First-principles data

rev-vdW-DF2 run on intermetallic Zr6AlSn in #200 finished: density of electronic states g(E) within roughly 0.4 eV on either side of the Fermi level = 1.233 states/eV per atom
SevenNet-0 (machine-learned potential) run on defect chalcopyrite cadmium thiogallate finished: heat of formation = -0.69 eV/atom